interfacial Ni in the Rh(111)/two-layer graphene coincidence supercell, a single solute atom per 0.81 nm², 13:16 in-plane cell ratio, misoriented by 13.9°, graphene strained -1.6%/-1.6%; RPBE+D4 (remark: the same calculation in r2SCAN missed its lab check; an idealized interface, with no sites tried inside the graphene; its dispersion energy is unsure; its electronic state is unsure); strengthening/embrittling energy per solute atom in the Rice-Wang model (solute on the cleaved graphene face, embrittling when negative) 3.90 eV
gas-phase formation of RuO(SiCl3)F3 and HF from RuOF4 and SiHCl3 by silylation; transition-state theory with Eckart tunneling on ωB97M-V//ωB97X-D3(BJ) (remark: not checked against measurements); decadic logarithm of the fraction of reactive collisions in the infinite-pressure limit at 100 °C -24.9; decadic logarithm of the fraction of reactive collisions in the infinite-pressure limit at 200 °C -20.8; decadic logarithm of the fraction of reactive collisions in the infinite-pressure limit at 300 °C -18.1; decadic logarithm of the fraction of reactive collisions in the infinite-pressure limit at 400 °C -16.2
indium gallium oxide (amorphous, 1 In per 1 Ga), In atom (neighbours O at 2.13, 2.15, 2.18 and 2.31 Å; H at 1.78 Å; nearest metal Ga at 3.18 Å; 1.78 Å from the defect) at an O vacancy holding one H (charge -1; as H on metal; the missing O was bonded to 2 In and 2 Ga; nearest metals Ga at 2.3 Å, In at 2.3 Å, Ga at 2.5 Å, In at 2.7 Å and Ga at 2.8 Å); LAK on r2SCAN geometries (remark: such values missed their lab check, which had only other elements; a learned potential made the glass; it may ionize in a larger cell; metals trap two of the electrons, and in HSE06 such forms are almost never as stable as charge +1); ¹¹⁵In C_Q -266 MHz; EFG asymmetry parameter η 0.64
indium gallium oxide (amorphous, 3 In per 1 Ga), O atom (bonded to 3 In and 1 Ga; 2.93 Å from the defect) at interstitial H (charge -1; as a hydroxyl; nearest metals In at 2.4 Å, In at 2.6 Å, In at 2.8 Å, In at 2.8 Å and In at 3.5 Å); DFT-r2SCAN (remark: not checked against measurements; a learned potential made the glass; it may ionize in a larger cell; metals trap two of the electrons, and in HSE06 such forms are almost never as stable as charge +1; includes a lasting rearrangement of the glass; without the cell's charged background, about 0.2 eV higher per unit of positive charge; with the core hole its sign may differ); initial-state oxygen 1s core-electron binding energy minus its mean value in the film without defects -0.17 eV; defect-induced initial-state shift in the O 1s binding energy of the same atom -0.62 eV
the reaction cyclo[C(CH3)(SiCl)CHCHCHCH]* → cyclo[C(CH3)(Si)CHCHCHCH]* + Cl* on Si-terminated HfSi(210) (axes b < c < a); rev-vdW-DF2; breaking Si-Cl bond distance at the TS 2.69 Å; ν‡ (magnitude of the imaginary frequency, fixed slab) 79 1/cm; Q_ads^TS (Bader, net) -0.74 e; zero-point energy correction to the forward activation energy -0.01 eV
indium gallium oxide (amorphous, 1 In per 2 Ga), O atom (bonded to 2 In and 2 Ga at 2.00 to 2.36 Å), pristine structure from quench run 8; r2SCAN with semicore states (remark: such values missed their lab check; a learned potential made the glass); C_Q(¹⁷O) -2.82 MHz
the reaction CH3OH* → CH3* + OH* on Ru(10-15) precovered with 5.9 C2H5 per nm², 1.35 nm² cell; optB88-vdW//rev-vdW-DF2 (remark: the same calculation in rev-vdW-DF2 missed its lab check on clean surfaces' barriers; the layer rearranges into a higher form than its reference, and a lower one may exist; the layer rearranges into a lower form than its reference; the layer has a lower arrangement that the search missed; the search may have missed a lower arrangement of the layer); transition-state energy relative to the separately adsorbed products 2.00 eV
a single Al adatom on Mo(110) under 3% of biaxial tension; r2SCAN+rVV10; nearest-neighbour distance to Mo at the preferred adsorption site 2.54 Å; vertical adatom height in the most favourable adsorption site, referenced to the clean surface's outermost atom 1.87 Å; atoms-in-molecules (AIM) charge at the lowest-energy site 0.52 e; adatom local spin magnetic moment, magnitude, by Hirshfeld analysis at the energetically most favourable site 0.00 μB
β-gallium(III) oxide in C2/m, complex formed by substitutional Sn on the Ga site and substitutional Fe on the Ga site, charge +1, spin 5/2, on the Ga site with 6 O at a mean 2.00 Å and the Ga site with 6 O at a mean 2.00 Å, about C1 symmetry, nucleus: O with 2 Ga at 1.84 Å and 1 Fe at 1.93 Å, 1.93 Å from the atom with the most spin; r2SCAN on HSE06 geometries; ¹⁷O quadrupolar coupling constant CQ 5.44 MHz; local spin population from Voronoi analysis 0.143 electrons
amorphous indium gallium zinc oxide with an atomic ratio of In:Ga:Zn = 3:1:2, O atom (bonded to 3 In and 1 Zn; 3.41 Å from the defect) at an O vacancy (charge +2; the missing O was bonded to 1 In, 1 Ga and 1 Zn; nearest metals Zn at 1.8 Å, Ga at 2.0 Å, In at 2.6 Å, In at 3.3 Å and In at 3.4 Å); DFT-r2SCAN (remark: not checked against measurements; a learned potential made the glass; the structure isn't a minimum in HSE06; without the cell's charged background, about 0.2 eV higher per unit of positive charge; with the core hole its sign may differ); initial-state oxygen 1s core-electron binding energy minus its mean value in the film without defects -0.20 eV; defect-induced initial-state shift in the O 1s binding energy of the same atom 0.00 eV
rutile GeO2 (P42/mnm) with F on 1.04% of the O sites (7.5×10²⁰ cm⁻³), periodic array of neutral dopants, at the undoped r2SCAN lattice, no spin-orbit coupling; DFT-r2SCAN (remark: the same calculation in HSE06 missed its lab check); calculated shift in bandgap energy from the undoped to the doped crystal (host-like band edges) -0.040 eV
Si-C bond cleavage of the SiF3-CH2F cluster by molecular HF in aqueous solution (pristine or plasma-exposed low-k film model), with 3 extra explicit water molecules and 1 M etchant, via an associative route; PBE0-D3(BJ)/SMD//B3LYP-D4 (remark: this method missed its lab check; the change with temperature is unreliable); log10(k_Eyring/s⁻¹) per bond at 80 °C with 1 mol/L etchant -7.7
defect complex of an oxygen vacancy and an added hydrogen atom near the a-La2O3/a-SiO2 heterointerface, z = 0.5 Å into amorphous La2O3, with z = 0 at interface 1; TASK (remark: one site in one model; a metastable level in HSE06; the glass itself may hold the carrier; includes a wider rearrangement of the stack; the same calculation in HSE06 missed its lab check); ε(+1/0) − E_VBM, a-La2O3 4.28 eV
β-silicon nitride, complex formed by a H interstitial and substitutional Ti on the Si site, most stable geometry for each charge state; DD-r2SCAN (remark: not checked against measurements); donor level (+/0) above Ev 3.19 eV; d(ET − EV)/dp, +1/0 level 10 meV/GPa; d[EC − ε(+1/0)]/dP 4 meV/GPa
3C-silicon carbide in F-43m, complex formed by a H interstitial and substitutional O on the C site, 3C polytype, charge +1, C2v symmetry; RPBE at r2SCAN's lattice; average distance between the defect H and its 2 neighbouring Si atoms in a supercell of 90 lattice sites sampled at a single k-point 1.618 Å; average distance between the defect O and its 2 neighbouring Si atoms in a supercell of 90 lattice sites sampled at a single k-point 1.746 Å
the reaction cyclo[CCCHCHCHCH]* → CCHCHCHCHC* on Si/Ti-terminated C54-TiSi2(131) (axes a < b < c); optB88-vdW//rev-vdW-DF2 (remark: the same calculation in rev-vdW-DF2 missed its lab check; a much lower path may exist); reaction barrier measured from the adsorbed reactant 1.61 eV
zinc-blende gallium(III) arsenide, complex formed by a missing Ga atom and substitutional B on the Ga site, charge -2, spin 1/2, about Cs symmetry, nucleus: As with 4 Ga at 2.45 to 2.48 Å, 3.97 Å from the atom with the most spin, mean of 2 alike; DD-PBE0 on HSE06 geometries; ⁷⁵As NQCC 9.37 MHz; local spin population from Voronoi analysis 0.043 electrons
amorphous In-Zn oxide (In:Zn = 2:1), Zn atom (bonded to 4 O; 3.94 Å from the defect) at an O vacancy with one H 3.8 Å away (charge -1; as H on metal; the missing O was bonded to 3 In and 1 Zn; the metals nearest to the vacant site are Zn at 1.8 Å, In at 1.8 Å, In at 2.2 Å, Zn at 2.9 Å and In at 3.2 Å); HSE06 on r2SCAN geometries (remark: such values missed their lab check; a learned potential made the glass; it may ionize in a larger cell; metals trap two of the electrons, and in HSE06 such forms are almost never as stable as charge +1); zinc-67 quadrupolar coupling C_Q -15.8 MHz
amorphous SiO2 with 2.1 OSiMe3 and 2.1 OH per nm², recoil ejection of OH from the surface, kick along the outward normal to the group OH as a whole, which has 1 O-Si bond to the surface and whose O lies 4.09 Å below the highest atom, 1.45 nm² cell at 0 K; r2SCAN molecular dynamics (remark: not checked against measurements; may be off, as the trajectory didn't conserve energy well; a learned potential made the glass; the threshold for a recoil of one of its atoms alone could be quite different); recoil energy at the ejection threshold 8.11 eV; ratio of threshold recoil energy to frozen-atom removal energy 1.34
cubic S3 Se1 Zn4 in P-43m, substitutional Cr on the Zn site, alloy with an ordered atomic arrangement; r2SCAN with HSE06 band edges (remark: this method missed its lab check); minimum stable charge state -1 e
amorphous indium gallium zinc oxide with an atomic ratio of In:Ga:Zn = 3:2:1, O atom (neighbours Ga at 1.86 Å (which has 4 O), Ga at 1.93 Å (5 O), In at 2.28 Å (6 O), In at 2.37 Å (6 O)), quenched structure 8, no defects, broadening of 1 eV, energy axis shifted so the ZnO peak matches experiment; LAK with a full core hole on r2SCAN geometries (remark: such values missed their lab check; a learned potential made the glass); oxygen K-edge photoabsorption onset (defined by σ reaching 0.25 Mb) 532.69 eV; centroid energy of the O K-edge absorption spectrum between 528 and 548 eV 538.55 eV; O K-edge NEXAFS peak position (1st of 2) 534.5 eV; O K-edge XAS peak position (peak 2 of 2) 536.5 eV
wurtzite AlN with 16.7% Ca and 16.7% Si on the cation sublattice, (0001)-oriented film at 0% epitaxial strain, biaxial, one Al32Ca8Si8N48 special quasirandom structure, uniform switching through the hexagonal layered (h-BN-type) phase; r2SCAN+rVV10 (remark: not checked against measurements); energy barrier for polarization reversal 484.5 meV per formula unit; ΔE between final and initial polarization states, E_final − E_initial, with dopants kept on their original sites -8.5 meV per formula unit; spontaneous polarization Ps (half the switched charge along c) 127.5 μC/cm²
C_i near the SiO2/4H-SiC(0001) and (000-1) interfaces (structure model 3), 4.9 Å into the amorphous SiO2 from interface 1, the Si face, (0001), of 4H-SiC against SiO2, bonded to 1 O + 1 Si at charge +2, bonded to 1 O + 2 Si at charge -1, Fermi level at the VBM of 4H-SiC, against graphite; DFT-HSE06 (remark: one site in one model; not checked against measurements); defect formation energy in charge state +1 4.71 eV
MgZn3Se4 in P-43m, Sc on Zn's site, an ordered alloy, with the pure elements as reservoirs; rev-vdW-DF2 with HSE06 band edges (remark: not checked against measurements); formation energy with the Fermi level at midgap -1.67 eV; equilibrium charge state for a mid-gap Fermi level 1 e
amorphous In-Ga oxide (In:Ga = 2:1), hydroxyl's O at interstitial H (charge +1); LAK with a full core hole on r2SCAN geometries (remark: such values missed their lab check; a learned potential made the glass; some sites include a lasting rearrangement of the glass); 1σ spread of the O K-edge absorption centroid over 33 sites 0.34 eV; O K-edge XAS centroid (528–548 eV, 1 eV broadening, calibrated to the measured ZnO peak, averaged over the 7 O sites bonded to 2 In) 539.21 eV; centre of gravity of the oxygen K-edge absorption spectrum in the range 528–548 eV (broadened by 1 eV, calibrated to the experimental ZnO peak), mean for the 4 sites with 2 In and 1 Ga nearest neighbours 539.29 eV; O K-edge XAS centroid (528–548 eV, 1 eV broadening, calibrated to the measured ZnO peak, averaged over the 11 O sites bonded to 3 In) 539.39 eV; centre of gravity of the oxygen K-edge absorption spectrum in the range 528–548 eV (broadened by 1 eV, calibrated to the experimental ZnO peak), mean for the 3 sites with 1 In and 1 Ga nearest neighbours 539.46 eV; centre of gravity of the oxygen K-edge absorption spectrum in the range 528–548 eV (broadened by 1 eV, calibrated to the experimental ZnO peak), mean for the 7 sites with 1 In and 2 Ga nearest neighbours 539.74 eV
the aqueous cleavage of the B-O bond of B(OH)2-OSi(OH)3 (a cluster model of borosilicate glass) by F⁻, 2 further explicit waters, etchant at 1 mol/L, associative path; ωB97M-V/SMD//B3LYP-D4 (remark: this method missed its lab check; the change with temperature is unreliable); ΔG‡ at 80 °C (maximum rise in G from the reactants or any prior minimum) 71.0 kJ mol⁻¹; log10(k_Eyring/s⁻¹) per bond at 80 °C with 1 mol/L etchant 2.4
Si(001) with an overlayer of Al2O3, Al atom (bonded to 3 O at 1.73 to 1.88 Å and 1 Al at 2.81 Å; 1.5 Å from the defect's centre; 3.4 Å into the amorphous Al2O3 from the interface) at an O vacancy (charge 0; 4.3 Å into the amorphous Al2O3 from the interface) in a stack; PBEsol ΔSCF on HSE06 geometries (remark: atoms' shifts narrowly missed their lab check; one small model of the interface; the frozen core made Al's shifts 12% off in test molecules); ΔEB(Al 2p) relative to the same atom in the defect-free system -0.61 eV; Al 2p initial-state shift referenced to the same atom without the defect -0.02 eV; screening part of the defect-induced Al 2p core-level shift (same atom, with vs. without the defect) -0.59 eV
AlN(10-10) passivated with one OH group on every outermost Al and one H atom on every outermost N, band of the antisymmetric Al-N stretch of NH bonded to three Al (one mode per cell) at the reacting site before the step O-H* + HfCl4 → O-HfCl3* + HCl, cell covering 0.9 square nanometres; DFT-PBEsol (remark: not checked against measurements; less sure, as it couples to atoms that were held); IR intensity per cell with the field normal to the surface 1.2 km/mol
gas-phase Ir(hfac)(CO) + H2O oxidative addition yielding IrH(hfac)(OH)(CO), hfac: hexafluoroacetylacetonate; transition-state theory with Eckart tunneling on r2SCAN-D4//ωB97X-D3(BJ) (remark: the same calculation in ωB97M-V missed its lab check on rates; overstated, as the saddle lies below the reactants; may be far slower at low pressure); base-10 logarithm of the limiting high-pressure rate constant k∞ in cm³ molecule⁻¹ s⁻¹ at 100 °C -9.3; base-10 logarithm of the limiting high-pressure rate constant k∞ in cm³ molecule⁻¹ s⁻¹ at 200 °C -9.2; base-10 logarithm of the limiting high-pressure rate constant k∞ in cm³ molecule⁻¹ s⁻¹ at 300 °C -9.2; base-10 logarithm of the limiting high-pressure rate constant k∞ in cm³ molecule⁻¹ s⁻¹ at 400 °C -9.2
La interstitial in hydrogenated amorphous silicon carbonitride (a-SiCN:H, 21 at.% H), in the 0 charge state, mean over the most stable site of each cell; PBEsol on r2SCAN geometries (remark: not checked against measurements; the glass is a bond-switching model; the guest binds to a flaw of the glass in some cells; the glass settled further in some cells); incorporation energy with respect to bulk La -3.08 eV; solution energy relative to an isolated La atom -7.83 eV
dimer-reconstructed Ge(100)-(2×1) surface with each dimer atom capped by one H, etch step I(g) → I (on its neighbour Ge), with the surface's Ge-Ge (the named bond) parted, and Ge-H formed (the first reaction of I• near the Ge-Ge dimer bond of (*Ge)2(*GeH)GeI), simulation cell with a 1.28 nm² cross-section parallel to the surface; RPBE//r2SCAN+rVV10 (remark: r2SCAN+rVV10 missed its lab check on barriers; a barrierless path may exist; another bond may react more easily; semilocal DFT tends to lower or remove radicals' barriers; without the halogen atom's spin-orbit coupling); transition-state energy vs. reactants at infinite separation -0.19 eV
Si3H8* → SiH3SiH2* + SiH3* step on Si-terminated NiSi2(111) already holding 5.2 CH2CHCH2* per nm², 1.15 nm² of surface per periodic cell; r2SCAN+rVV10//rev-vdW-DF2 (remark: the same calculation in rev-vdW-DF2 missed its lab check on clean surfaces' barriers; the surface itself rearranges; the layer rearranges into a higher form than its reference, and a lower one may exist; the layer has a lower arrangement that the search missed; the search may have missed a lower arrangement of the layer; no saddle, and the path may rise further); proposed-path peak energy vs. separately adsorbed products 2.90 eV